{"formula": "silicon (111) surface, fully hydrogen-terminated with one H per top Si atom, after adsorbing 2.6 HCl per nm²", "case": "reaction HCl(g) → HCl(surface, split or whole), lateral cell area of 1.15 nm²", "xc": "RPBE//r²SCAN+rVV10", "remark": "r2SCAN+rVV10 missed its lab check on metals; a rebuilt layer, which a real surface needn't reach", "mean reaction energy (from zero up to this coverage) [eV]": -0.26, "mean reaction energy (from 1.7 per nm² up to this coverage) [eV]": -0.59}
{"formula": "w-aluminium nitride", "case": "Pt atom occupying an Al lattice site, charge +1, spin 1, about C3v symmetry, nucleus: Al with 4 N at 1.88 to 1.90 Å, 5.39 Å from the atom with the most spin, mean of 3 alike", "xc": "DD-PBE0 on HSE06 geometries", "remark": "the isotropic part lacks core polarization", "isotropic ²⁷Al hyperfine coupling a [MHz]": -0.34, "axial ²⁷Al hyperfine coupling b (A∥ = a + 2b) [MHz]": 0.17}
{"formula": "amorphous Ga-Zn mixed oxide with a molar Ga-to-Zn ratio of 1:5", "case": "O atom (bonded to 1 Ga and 2 Zn; to 1 Ga and 3 Zn without the defect; 2.52 Å from the defect) at an O vacancy holding two H (charge 0; as two H on metals; the missing O was bonded to 1 Ga and 3 Zn; nearest metals Zn at 1.6 Å, Ga at 2.0 Å, Zn at 2.2 Å, Zn at 2.3 Å and Ga at 3.3 Å)", "xc": "r2SCAN", "remark": "such values missed their lab check; a learned potential made the glass", "quadrupole coupling C_Q of ¹⁷O [MHz]": 4.96, "field-gradient asymmetry η": 0.53}
{"formula": "wurtzite gallium(III) nitride", "sg": "P6_3mc", "case": "Sn atom occupying a Ga lattice site paired with H at an interstitial site, N↑ − N↓ equivalent to 0 μB at q = +2 and 1 μB at q = +1, higher-lying local minimum at q = +2", "xc": "HSE06", "remark": "one charge is never the lowest (negative U); the pair isn't bound at some charges; from an extrapolated curve; such values missed their lab check", "relaxation energy (charge +1, from the geometry of charge +2) [eV]": 1.83}
{"formula": "aqueous oxidation of the Si-H bond of Si-H at a corner of a ten-atom cage cut from silicon and capped with H, as on a (111) face (a cluster model of silicon) by peracetic acid", "case": "3 extra explicit H2O, [etchant] = 1 M, multistep oxidation, not the lowest path found", "xc": "LC-ωPBE-D3(BJ)/SMD//B3LYP-D4", "remark": "this method missed its lab check", "Gibbs energy barrier at 25 °C (largest rise from the reactants or any minimum reached first) [kJ/mol]": 162.3}
{"formula": "tantalum mononitride", "sg": "P-6m2", "case": "vacancy-mediated La diffusion, substitutional on the Ta site, paired with V_Ta", "xc": "optB86b-vdW on r²SCAN geometries", "remark": "not checked against measurements; may not be converged with the cell's size; a structure wasn't relaxed in its final electronic state", "solute-vacancy binding energy (positive if they attract) [eV]": 1.92}
{"formula": "the aqueous conversion of [Fe(C3H3O4)(H2O)5]⁺ (octahedral, quintet, ligand bound by 1 carboxyl O, protonated at carboxyl O) to [Fe(C3H3O4)(H2O)4]⁺ (octahedral, quintet, ligand bound by 2 carboxyl O, protonated at carboxyl O)", "case": "balanced by liquid water; ligand, in any protonation state: malonate", "xc": "ωB97M-V/SMD//B3LYP-D4 with no outer waters", "remark": "not checked against measurements", "standard Gibbs energy change at 25 °C [kJ/mol]": -4.9}
{"formula": "gas-phase dissociation Ti(NMe2)2 → Ti(NMe2) + NMe2", "xc": "CCSD(T)//ωB97X-D3(BJ)", "remark": "not checked against measurements; a ground state's spin is unsure", "bond dissociation energy at 0 K [eV]": 3.80}
{"formula": "amorphous InGaZnO_x (In/Ga/Zn molar ratio 1/4/1)", "case": "O atom (bonded to 1 In, 1 Ga and 2 Zn; 3.80 Å from the defect) at an O vacancy (charge 0; the missing O was bonded to 3 Ga; nearest metals Ga at 2.2 Å, Ga at 2.3 Å, Ga at 2.3 Å, Zn at 2.8 Å and Ga at 3.1 Å)", "xc": "LAK on r²SCAN geometries", "remark": "such values missed their lab check; a learned potential made the glass; includes a lasting rearrangement of the glass", "quadrupole coupling C_Q of ¹⁷O [MHz]": -3.11}
{"formula": "an O vacancy holding one H in amorphous In-La oxide (In:La = 5:1)", "case": "mean over sites", "xc": "r2SCAN", "remark": "a learned potential made the glass; not checked against measurements; in r2SCAN it would probably ionise first at some sites", "lowest single-hop barrier (charge +1, from H on metal to a hydroxyl) [eV]": 1.23, "lowest single-hop barrier (charge +1, H moves among the metals) [eV]": 2.20}
{"formula": "Co(CO)2 adsorbed on (110)-oriented, Al/Co-terminated CoAl after predeposition of 13.2 Al atoms per nm²", "case": "simulation cell of 0.91 nm² in the surface plane", "xc": "optB88-vdW//rev-vdW-DF2", "remark": "the same calculation in rev-vdW-DF2 missed its lab check on clean surfaces", "formation energy (against Co(s), CH4(g), H2O(g) and H2(g)) [eV]": 1.36}
{"formula": "a 5-layer stack of MoSe2 in AbA BcB CaC AbA CaC stacking", "case": "sites lettered from the bottom, anions in capitals", "xc": "r²SCAN+rVV10", "remark": "not checked against measurements", "interlayer binding energy (per interface) [meV/Å²]": 21.74}
{"formula": "corundum (aluminium oxide)", "case": "Ni at an interstitial site, charge +3, spin 1/2, about Ci symmetry, nucleus: Al with 6 O at 1.80 to 1.98 Å and 1 Ni at 2.28 Å, 2.28 Å from the atom with the most spin, mean of 2 alike", "xc": "HSE06", "quadrupole coupling eQVzz/h of ²⁷Al [MHz]": -1.08, "field-gradient asymmetry η": 0.21, "net spin on the atom (in its Voronoi cell) [electrons]": -0.002, "net p spin on the atom (in its PAW sphere) [electrons]": -0.001}
{"formula": "Pd substituting for Cu in amorphous Cu50Ta50", "case": "averaged over sites", "xc": "r2SCAN", "remark": "not checked against measurements; a learned potential made the glass; only 2 sites gave a value; sites were chosen for an easy hop of the host's atom", "binding energy to a neighbouring Cu vacancy (positive if they attract) [eV]": 0.04, "barrier to hop into a neighbouring Cu vacancy [eV]": 0.70}
{"formula": "wurtzite zinc(II) oxide", "sg": "P6_3mc", "case": "N atom occupying an O lattice site paired with a Na atom occupying a Zn lattice site, charge +2, spin 1, about C1 symmetry, nucleus: O with 4 Zn at 1.93 to 1.98 Å, 2.99 Å from the atom with the most spin", "xc": "HSE06", "net p spin on the atom (in its PAW sphere) [electrons]": 0.011}
{"formula": "Si on Hf's site in a stack of amorphous HfO2 between TiN(001) electrodes", "case": "3.1 Å from the electrode's outer plane at interface 1, in the amorphous HfO2, at a site bonded to 1 N + 5 O, 8.6×10¹³ per cm²", "xc": "PBEsol", "remark": "one site in one model; the defect moves or rebonds away from this site", "number of Bader electrons that the electrode gains from the defect": -0.09, "Bader charge of the Si atom [e]": 3.22}
{"formula": "thermal atomic layer deposition of Mo on Mo(321) using Mo(CO)6, O2 and H2, pulsed in that order", "case": "doses: 10 Pa for 2 s then 100 Pa for 10 s then 100 Pa for 10 s, with 5 s purges", "xc": "a mean-field microkinetic model on rev-vdW-DF2 (worse than guessing on published processes)", "remark": "this model missed its lab check; every site acts as a step edge in the model; the model has no sink for the precursor's carbon, so any that stays limits growth; saturation is unsure, as dense layers rebuild the surface; unlimited, CVD-like growth from an endless supply of gas, with solid C favoured", "net Mo growth per cycle (400 °C) [atoms/nm²]": 14000}
{"formula": "gas-phase oxidative addition WCp2 + SiH2Cl2 → W(SiH2Cl)Cp2Cl", "xc": "ωB97X-D3(BJ)", "activation entropy at 298 K and 1 bar (from separated reactants, triplet path) [J/(mol K)]": -178.4, "zero-point contribution to the activation enthalpy (from separated reactants, triplet path) [kJ/mol]": 7.9}
{"formula": "zinc-blende GaAs", "sg": "F-43m", "case": "N on As's site next to Se on As's site, charge 0, spin 1/2, about Cs symmetry, nucleus: Ga with 4 As at 2.45 to 2.47 Å, 4.31 Å from the atom with the most spin, mean of 2 alike", "xc": "HSE06", "remark": "this charge is never the stable one; the cell is far too small for this state; rough, as it's sensitive to the k-mesh; the isotropic part lacks core polarization", "isotropic ⁶⁹Ga hyperfine coupling a [MHz]": 192, "axial ⁶⁹Ga hyperfine coupling b (A∥ = a + 2b) [MHz]": 3.32}
{"formula": "amorphous In-Ga-Zn oxide (In:Ga:Zn = 1:1:2)", "case": "O atom (bonded to 1 Ga and 3 Zn; 2.71 Å from the defect) at an O vacancy with one H 3.4 Å away (charge -1; as H on metal; the missing O was bonded to 1 Ga and 3 Zn; the metals nearest to the vacant site are Zn at 1.5 Å, Ga at 1.6 Å, Zn at 2.8 Å, Zn at 3.3 Å and Zn at 3.4 Å)", "xc": "LAK on r²SCAN geometries", "remark": "such values missed their lab check; a learned potential made the glass; metals trap two of the electrons, and in HSE06 such forms are almost never as stable as charge +1", "quadrupole coupling C_Q of ¹⁷O [MHz]": 2.29}
{"formula": "amorphous InGaZnO_x (In/Ga/Zn molar ratio 1/3/6)", "case": "Zn atom (bonded to 4 O; to 5 O without the defect; 2.22 Å from the defect) at interstitial H (charge +1; as a hydroxyl; nearest metals Zn at 2.2 Å, Zn at 2.4 Å, Ga at 2.4 Å, In at 2.7 Å and Zn at 2.8 Å)", "xc": "HSE06 on r²SCAN geometries", "remark": "such values missed their lab check; a learned potential made the glass", "quadrupole coupling C_Q of ⁶⁷Zn [MHz]": 18.0}
{"formula": "β-Si3N4(0001) surface with 6.0 NH2 groups and 6.0 NH groups per nm²", "case": "etch step (*N)2(*NH)ZrF + HF(g) → (*N)2ZrF2···*NH2 (HF adding across the Zr-N back bond (to *NH); Zr in place of the reacting Si atom; the site also has a dative bond to *NH), periodic slab with a lateral area of 1.50 nm²", "xc": "transition-state theory on HSE06-D3(BJ)//r²SCAN+rVV10 with a ωB97M-V cluster correction", "remark": "r2SCAN+rVV10 missed its lab check on barriers", "log10 of the rate of crossing the barrier in s⁻¹ (from the gas at 1 Torr, per free site, 250 °C)": 3.3, "log10 of the rate of crossing the barrier in s⁻¹ (from the gas at 1 Torr, per free site, 600 °C)": 3.3}
{"formula": "amorphous In-Ga-Zn oxide (In:Ga:Zn = 5:1:6)", "case": "In atom (bonded to 5 O; 3.78 Å from the defect) at an O vacancy holding one H (charge -1; as H on metal; the missing O was bonded to 4 Zn; nearest metals Zn at 1.8 Å, Zn at 1.9 Å, Zn at 2.1 Å, Zn at 2.1 Å and Ga at 3.5 Å)", "xc": "LAK on r²SCAN geometries", "remark": "such values missed their lab check, which had only other elements; a learned potential made the glass; it may ionize in a larger cell; metals trap two of the electrons, and in HSE06 such forms are almost never as stable as charge +1", "quadrupole coupling C_Q of ¹¹⁵In [MHz]": -230}
{"formula": "amorphous In-Ga oxide (In:Ga = 2:1)", "case": "In atom (bonded to 5 O; 3.78 Å from the defect) at an O vacancy holding two H (charge 0; as two H on metals; the missing O was bonded to 1 In and 2 Ga; nearest metals Ga at 1.9 Å, Ga at 2.0 Å, In at 2.5 Å, In at 3.1 Å and In at 3.3 Å)", "xc": "r2SCAN", "remark": "such values missed their lab check, which had only other elements; a learned potential made the glass", "quadrupole coupling C_Q of ¹¹⁵In [MHz]": 301, "field-gradient asymmetry η": 0.47}
{"formula": "an adatom of Cl on free-standing monolayer GaTe", "xc": "dielectric-dependent range-separated hybrid r²SCAN", "highest stable charge [e]": 1, "lowest stable charge [e]": -1}
{"formula": "SiH3(NiPr2) on the clean rutile TiO2(110) surface", "case": "coverage 0.87 per nm², reacted: its Si on 1 O, rearranged, and in the adsorbate 1 Si-H bond opened and 1 N-H bond formed", "xc": "r²SCAN+rVV10", "remark": "not checked against measurements; electrons probably enter the slab's conduction band, so it's sensitive to the cell and method; depends on the slab's thickness; other products may be lower", "reactive adsorption energy from the gas (negative if exothermic) [eV]": -2.22}
{"formula": "[Sr(C3H2O4)(OH)(H2O)5]⁻(aq)", "case": "roughly dodecahedral, singlet, ligand bound by 2 carboxyl O; ligand, in any protonation state: malonate", "xc": "B3LYP-D4/C-PCM with 12 explicit outer waters", "mean bond length from Sr to the ligand's carboxyl O [Å]": 2.701, "mean bond length from Sr to hydroxide [Å]": 2.539, "mean bond length from Sr to water [Å]": 2.668, "number of hydrogen bonds donated to the outer waters": 8, "number of hydrogen bonds accepted from the outer waters": 9}
{"formula": "amorphous Ga-Zn mixed oxide with a molar Ga-to-Zn ratio of 2:1", "case": "Ga atom (bonded to 4 O; 3.80 Å from the defect) at an O vacancy (charge 0; the missing O was bonded to 2 Ga and 1 Zn; nearest metals Ga at 1.4 Å, Ga at 1.7 Å, Zn at 2.1 Å, Ga at 3.5 Å and Ga at 3.8 Å)", "xc": "LAK on r²SCAN geometries", "remark": "such values missed their lab check; a learned potential made the glass", "quadrupole coupling C_Q of ⁷¹Ga [MHz]": -12.3}
{"formula": "transition state of the gas-phase ligand exchange Ni(acac)2 + SiH(CH3)3 → NiH(acac) + Si(CH3)3(OC(CH3)(CHC(CH3)(O)))", "case": "triplet path; acac: acetylacetonate", "xc": "ωB97X-D3(BJ)", "Si-O distance (forming bond) [Å]": 1.91, "Si-O Mayer bond order (forming bond)": 0.53}
{"formula": "niobium(IV) carbide", "sg": "Fm-3m", "case": "vacancy-mediated In diffusion, substitutional on the C site, paired with V_C", "xc": "RPBE on r²SCAN geometries", "remark": "the same calculation in r2SCAN missed its lab check; the ideal crystal is unstable in this method", "activation energy of diffusion at a fixed vacancy concentration [eV]": 2.62}
{"formula": "wolfram", "sg": "Im-3m", "case": "periodically ordered alloy containing 1 Ir_W per 16 W lattice sites, neutral W15Ir supercell, space group Pm-3m, uniaxial tension along [100], transverse stresses relaxed", "xc": "r2SCAN", "distance between the W-W neighbours that the load stretches most (at 0% tensile strain) [Å]": 3.184, "distance between the W-W neighbours that the load stretches most (at 1% tensile strain) [Å]": 3.218, "distance between the W-W neighbours that the load stretches most (at 2.5% tensile strain) [Å]": 3.268, "distance between the W-W neighbours that the load stretches most (at 5% tensile strain) [Å]": 3.354, "distance between the W-W neighbours that the load stretches most (at 7.5% tensile strain) [Å]": 3.441, "distance between the W-W neighbours that the load stretches most (at 10% tensile strain) [Å]": 3.533}
{"formula": "Ge(001)-2x1:H", "case": "reaction GeCl2(g) + H* → GeHCl2* (insertion in a surface bond) at a surface Sn atom next to Ge, 2.56 nm² slab cell", "xc": "RPBE//r²SCAN+rVV10", "remark": "not checked against measurements", "adsorption energy before reaction (negative if bound) [eV]": 0.10, "reaction energy (from the separated reactants to the product) [eV]": -0.38}